Simulation summary

compound & symmetry & method & static dielectric constant \\
\hline
Sr2GaVO6 & Fm-3m & PBEsol & 58.6 \\
K2PdH4 & I4/mmm & PBEsol & 5.9 \\
trigonal IPZr & P3m1 & PBE+D3(BJ) & 19.7 \\
trigonal AlInN3Sc & P3m1 & PBEsol & 33.8 \\